First-principles data

At the r²SCAN+rVV10//rev-vdW-DF2 level, the dissociation of adsorbed SiH$_3$Cl into adsorbed SiH$_3$ and Cl on the Si-terminated (111) surface of C54-phase TiSi$_2$ with 8.8 preadsorbed Si atoms per nm² (in-plane cell area 1.36 nm²) (remark: the same calculation in rev-vdW-DF2 missed its lab check on clean surfaces' barriers) shows an activation energy from the adsorbed reactant of 0.63 eV, an E$_{TS}$ − E(separately adsorbed products) of 1.23 eV and a TS energy vs. gas-phase reactant of 0.31 eV. At the DD-PBE0 on HSE06 geometries level, a Co-on-Hf substitution in monoclinic HfO$_2$ (charge +2, spin 3/2, about C1 symmetry, nucleus: Hf with 7 O at 2.02 to 2.30 Å, 3.85 Å from the atom with the most spin) (remark: a lower, rearranged state exists; the ground state is unsure) shows a site spin magnetisation (Voronoi-cell integration) of -0.019 electrons. At the PW6B95-D3(BJ)//ωB97X-D3(BJ) level, the product complex of the gas-phase protolysis Cu(acac)2 + HI → Cu(acac)I + Hacac (doublet; Hacac: acetylacetone (enol), acac: acetylacetonate) (remark: not checked against measurements) shows a 298 K enthalpy referenced to the isolated reactants of -58.3 kJ mol⁻¹. At the rev-vdW-DF2 level, the reaction Al(Me-amd)* → Al* + Me-amd* on Al/Sc-terminated Al3Sc(111) (Me-amd: N,N'-dimethylacetamidinate) shows an Al-N separation at the saddle point for the dissociating bond of 2.35 Å, a rigid-slab imaginary frequency at the first-order saddle point, given as a positive number of 66 cm⁻¹, a net Bader charge of the adsorbate at the transition state of -0.65 e and a ΔE$_{ZPE}$‡ for the forward reaction of -0.03 eV. At the ωB97X-D3(BJ) level, the gas-phase insertion Ni(tmeda)Cl2 + SiH2 → Ni(SiH2Cl)(tmeda)Cl (tmeda: tetramethylethylenediamine) shows a change in entropy from reactants to products at 298 K and 1 bar of -182.0 J/(mol K) and a ZPE correction to ΔH$_{rxn}$ of 19.7 kJ mol⁻¹. According to a collision-limit estimate on r²SCAN-D4//PBE0-D3(BJ) with Lindemann falloff, the gas-phase reaction TiF3 → TiF2 + F (remark: not checked against measurements) has a log10 of the upper-bound rate coefficient in s⁻¹ (300 °C, 100 Pa N$_2$ buffer gas) of -42.4. At the r²SCAN level, an O atom (bonded to 4 In; 3.18 Å from the defect) at interstitial H (charge +1; as a hydroxyl; nearest metals In at 2.4 Å, In at 2.6 Å, Ga at 2.6 Å, Ga at 2.6 Å and Zn at 2.7 Å) in amorphous InGaZnO_x (In/Ga/Zn molar ratio 3/2/1) (remark: not checked against measurements; a learned potential made the glass; without the cell's charged background, about 0.2 eV higher per unit of positive charge; with the core hole its sign may differ) shows a ΔE$_B$(O 1s, initial state) with respect to the pristine-film O average of -0.31 eV and an initial-state O 1s core-level shift (CLS) from the same atom's binding energy in the pristine structure of -0.01 eV. According to r²SCAN, LuPtP (space group P-6m2) (r2SCAN structure) (remark: the lattice has imaginary phonons at 295 K in one or more functionals) has a Fermi velocity averaged over the Fermi surface of 7.18 ×10⁵ m/s. According to HSE, a defect pair of a vacant Al site and an O-on-N substitution in wurtzite AlN (charge 0, spin 1, about Cs symmetry, nucleus: N with 3 Al at 1.82 to 1.83 Å, 3.36 Å from the atom with the most spin) has a smallest-magnitude principal value of the ¹⁴N hyperfine tensor of 4.11 MHz, a ¹⁴N HFC principal value A$_{ii}$ (second largest in magnitude) of 4.57 MHz, a largest-magnitude principal value of the ¹⁴N hyperfine tensor of 21.7 MHz and a core-polarization contribution to the ¹⁴N isotropic hyperfine coupling constant of -5.89 MHz. At the HSE level, an O vacancy with added F near the interface of orthorhombic Hf0.5Zr0.5O2(100) on amorphous SiO2 (0.3 Å into the orthorhombic Hf0.5Zr0.5O2 from interface 1) (remark: one site in one model; shallow levels aren't counted) shows a stable charge across the gap of orthorhombic Hf0.5Zr0.5O2 of 1 e. According to HSE, interstitial H near the interface of SiO2 on Si(110) (0.0 Å into the Si from interface 2, bonded to 1 O at charge +1, bonded to 1 Si at charge -1) (remark: one site in one model; a metastable level; a charge may be bound only by the small cell; this method missed its lab check) has a thermodynamic transition level ε(0/-1) relative to the Si valence band maximum of 0.58 eV, a (0/-1) charge transition level below the CBM of Si of 0.54 eV, a thermodynamic transition level ε(0/-1) relative to the valence band maximum of amorphous SiO$_2$ of 4.18 eV and a (0/-1) charge transition level below the CBM of amorphous SiO$_2$ of 3.29 eV. According to ωB97X-D3(BJ), gaseous AsCl⁺ (doublet, cation of: arsenic monochloride) has an As-Cl internuclear distance of 2.026 Å. According to r²SCAN ΔSCF, an O atom (neighbours Ga at 1.91 Å (which has 5 O), Zn at 2.08 Å (4 O), In at 2.16 Å (6 O), In at 2.17 Å (6 O)) in amorphous InGaZnO_x (In/Ga/Zn molar ratio 2/2/1) (no defects, quench #7) (remark: not checked against measurements; a learned potential made the glass) has an O 1s XPS binding energy shift vs. the mean over O atoms in the defect-free film of -0.06 eV. At the r²SCAN+rVV10 level, a surface Co atom (bonded to 7 Si, and to Cl of the adsorbate; 0.5 Å below the adsorbate-free surface's top heavy atom) beside reacted SiH3Cl (split into SiH3 (on Co and Si) and Cl (on Co and Si)) on bare CoSi2(111), ending in a Si-Co-Si trilayer (coverage 0.91 per nm²) (remark: other products may be lower) shows a shortest Co-Si bond distance of 2.28 Å, a maximum bond distance r$_{max}$(Co–Si) of 2.38 Å and a distance from surface Co to the bonded Cl atom of the adsorbate of 2.38 Å. At the transition-state theory with Eckart tunneling on r²SCAN-D4//ωB97X-D3(BJ) level, the bimolecular oxidative-addition reaction between Pt(CH$_3$)$_2$(g) and NH$_3$(g) producing PtH(CH$_3$)$_2$(NH$_2$)(g) (remark: the same calculation in ωB97M-V missed its lab check on rates; may be far slower at low pressure) shows a log₁₀[k$_∞$(100 °C)/(cm³ molec⁻¹ s⁻¹)] of -20.2, a log₁₀[k$_∞$(200 °C)/(cm³ molec⁻¹ s⁻¹)] of -18.8, a log₁₀[k$_∞$(300 °C)/(cm³ molec⁻¹ s⁻¹)] of -17.8 and a log₁₀[k$_∞$(400 °C)/(cm³ molec⁻¹ s⁻¹)] of -17.0. At the r²SCAN+rVV10 level, polar orthorhombic (Pca21) HfO$_2$ with Y on 6.25% of the cation sites and compensating vacancies on 1.56% of the O sites ((001) film, equibiaxial strain -2%, one SQS realization, cell contents Hf$_{30}$Y$_2$O$_{63}$) shows a Z*(Y), mean of 3.99 e, a Z*(Hf), mean of 5.17 e and a Z*(O), mean of -2.59 e. At the r²SCAN level, F$_{\mathrm{i}}$ diffusion in ZrSiO$_4$ (space group I4$_1$/amd) (path: the lowest for long-range travel along one line, charge -1) (remark: a rival form or path lies close; not checked against measurements) shows a migration volume (positive if pressure raises the barrier) of -0.3 Å^3, a ∂E$_m$/∂ε$_{biax}$ in the (001) plane, tensile strain positive of 49 meV/%, a lower limit over orientations of the slope of hopping barrier versus tensile strain, uniaxial loading along [100] of -1 meV/% and a maximum strain derivative of the migration barrier over orientations, uniaxial stress along [100] (tensile strain positive) of 47 meV/%. At the r²SCAN level, a-InGaZnO (In:Ga:Zn = 4:1:1) with one O atom replaced by N (site-averaged) (remark: a learned potential made the glass; not checked against measurements, and a related check on crystals missed; a single hole may be bound too weakly) shows a (+/0) thermodynamic transition level below the conduction band edge of 0.51 eV, a (0/-) thermodynamic transition level below the conduction band edge of 0.16 eV, a (+/0) thermodynamic transition level above the valence band edge of 0.67 eV and a (0/-) thermodynamic transition level above the valence band edge of 1.03 eV. At the r²SCAN level, a free-standing 1.18 nm diameter [111] nanowire of Mo (space group Im-3m) (19 atoms per repeat, 300 K, current along the wire, by projection on atomic spheres) shows a proportion of the total ballistic conductance G$_{bal}$ on atoms with reduced coordination of 80.0 %. At the r²SCAN level, an O atom (bonded to 1 In, 2 Ga and 1 Zn; to 2 Ga and 1 Zn without the defect; 3.98 Å from the defect) at an O vacancy holding two H (charge +2; as one H on metal and a hydroxyl; the missing O was bonded to 3 In; nearest metals In at 2.0 Å, In at 2.3 Å, In at 2.6 Å, In at 2.9 Å and In at 3.3 Å) in amorphous InGaZnO_x (In/Ga/Zn molar ratio 5/1/6) (remark: not checked against measurements; a learned potential made the glass; without the cell's charged background, about 0.2 eV higher per unit of positive charge; with the core hole its sign may differ) shows a ΔE$_B$(O 1s, initial state) with respect to the pristine-film O average of 0.69 eV and an initial-state O 1s core-level shift (CLS) from the same atom's binding energy in the pristine structure of 0.61 eV. At the harmonic transition-state theory on RPBE//rev-vdW-DF2 level, conversion of the ring species cyclo[CH(SiH$_2$)CHCHCHCH]* to cyclo[CH(SiH)CHCHCHCH]* with release of H* onto Co/Si-terminated CoSi(100) shows a 200 °C forward rate constant, log10(k/s⁻¹) of 10.2, a 300 °C forward rate constant, log10(k/s⁻¹) of 10.8 and a 400 °C forward rate constant, log10(k/s⁻¹) of 11.3. According to r²SCAN, an O atom (bonded to 3 In; 3.07 Å from the defect) at an O vacancy (charge +2; the missing O was bonded to 1 In, 1 Ga and 2 Zn; nearest metals In at 2.2 Å, Ga at 2.4 Å, Zn at 2.4 Å, Zn at 2.5 Å and In at 3.6 Å) in InGaZnO$_4$ quenched into the amorphous state at 270 K ps⁻¹ (remark: not checked against measurements; a learned potential made the glass; without the cell's charged background, about 0.2 eV higher per unit of positive charge; with the core hole its sign may differ) has a ΔE$_B$(O 1s, initial state) with respect to the pristine-film O average of 0.13 eV and an initial-state O 1s core-level shift (CLS) from the same atom's binding energy in the pristine structure of 0.24 eV. According to PBEsol on HSE06 geometries, an oxygen divacancy in Si$_2$N$_2$O (space group Cmc2$_1$) (charge +1, spin 1/2, about Cs symmetry, nucleus: O with 2 Si at 1.63 to 1.64 Å, 3.68 Å from the atom with the most spin, mean of 2 alike) (remark: this charge is never the stable one) has an isotropic part of the ¹⁷O hyperfine tensor of -3.50 MHz, an anisotropic ¹⁷O hyperfine coupling constant b (A∥ = a + 2b) of -0.55 MHz, a ¹⁷O quadrupole coupling constant of -5.42 MHz and a site spin magnetisation (Voronoi-cell integration) of 0.004 electrons. According to DD-r²SCAN, interstitial Ca in c-Si (lowest-energy structure taken separately for each charge) (remark: the spin is unsure) has a minimum principal component of the elastic dipole tensor for q = 0 (positive = expansive) of 11.2 eV, a middle principal value of the elastic dipole tensor P$_{ij}$ at q = 0 (positive = expands the crystal) of 11.2 eV and a highest principal component of the elastic dipole tensor, P$_{max}$ (charge state 0, positive for expansion of the host) of 12.4 eV. According to rev-vdW-DF2 on r²SCAN+rVV10 geometries, one CO2 molecule in H-containing amorphous SiOCN (11 at.% H, simulated as Si$_{40}$O$_{40}$N$_{18}$C$_{10}$H$_{14}$) (remark: not checked against measurements; the glass is a bond-switching model; for the intact gas, which may also react with the glass) has a median lowest-site insertion energy E$_{ins}$ (5 cells, free-gas reference, negative = bound) of -0.46 eV. At the HISS level, substitutional Cl on the O site in amorphous In-Zn-O (In:Zn = 1:3) (on a fourfold-coordinated O site with Zn (1.95, 1.98, 2.01 Å) and In (2.22 Å) neighbors in the pristine host) (remark: a learned potential made the glass; not checked against measurements; one site in one model) shows a reaction energy E$_r$ for occupying the vacant O site from ½Cl$_2$ (charge state going from 0 to +1, electron chemical potential at the CBM, negative if downhill) of -2.21 eV and a reaction energy E$_r$ for occupying the vacant O site from ½Cl$_2$ (charge state going from +2 to +1, electron chemical potential at the CBM, negative if downhill) of -3.92 eV. According to HSE, a Si vacancy near the interface of pseudomorphic Si0.75Ge0.25 on Si(001) (0.7 Å into the Si from interface 1, at a site bonded to 4 Si, Fermi level at the VBM of Si0.75Ge0.25, against Si) (remark: one site in one model; not checked against measurements) has an E^f (q = -2) of 5.13 eV. At the r²SCAN with HSE06 band edges level, an As-on-Be substitution in wurtzite BeO (remark: an unsure finite-size correction; the host's gap may be too narrow) shows a (-/3-) thermodynamic transition level above the valence band edge of 7.32 eV, a (-/3-) thermodynamic transition level below the conduction band edge of 2.25 eV, a (3-/5-) thermodynamic transition level above the valence band edge of 8.85 eV and a (3-/5-) thermodynamic transition level below the conduction band edge of 0.71 eV. At the transition-state theory on rev-vdW-DF2//r²SCAN+rVV10 level, the reaction [C4H10O3Si]H* + MoCl5 → [C4H10O3Si]MoCl4* + HCl at a full inhibitor layer of butyltrihydroxysilane (bound by Si(nBu)(OH)3 + OH* → SiC4H11O3* + H2O; 3.6 per nm²), less one molecule per cell, on amorphous Al2O3 with 7.2 OH per nm² (1.11 nm² cell, gas at 10 Pa) (remark: not checked against measurements; one patch of a glass that a learned potential made; the reference layer relaxed to a lower form; the slab has a lower form; with estimated vibrations) shows a decadic logarithm of the rate coefficient in s⁻¹ for reaction out of the adsorbed state at 400 °C of 6.7. According to r²SCAN+rVV10, a free-standing (001) film of 2 cation layers cut from monoclinic (P21/c) ZrO2 (with 2 H2O taken up on each face per 27 Å² cell) (remark: not checked against measurements) has a ⟨q$_{Bader}$⟩ of cations in cation layer 1 (surface layer = 1, average of both faces) of 2.67 e. According to HSE, a Mg-on-Sc substitution in ScAl$_7$N$_8$ (space group Cm) (ordered alloy) (remark: a further charge may be stable; not checked against measurements) has a highest stable charge state of 0.00 e and a lower end of the stable charge-state range of -1 e. According to ωB97X-D3(BJ), gaseous allyl⁺ (singlet, cation of: allyl radical) has a zero point energy (ZPE) of 1.872 eV, a harmonic wavenumber of the lowest-frequency vibration of 299 cm⁻¹ and a max. harmonic vib. freq. of 3268 cm⁻¹.